Computed values

Task: estimate the r2SCAN result for C_i at the tetragonal MoSi₂(110)/N-terminated WC-type TaN(0001) coincidence-lattice interface (A = 0.71 nm² per solute, coincidence lattice of 4:9 surface meshes, azimuthal rotation 0.1°, TaN strained by 2.8% and 2.5%) (remark: not checked against measurements; an idealized interface, with no sites tried inside the TaN; the fracture surfaces are metastable; the host has moments that may be an artifact).
Answer: interstitial-solute segregation energy to the MoSi₂ fracture surface from bulk MoSi₂ (negative for favorable segregation) -4.82 eV